{"compound": "InSbTe₃", "system": "neutral missing tellurium atom (next to 2 In and 1 Sb) in a sheet, 20-atom cell", "method": "GGA-PBE", "calculated electronic gap between occupied and empty levels [eV]": 0.000}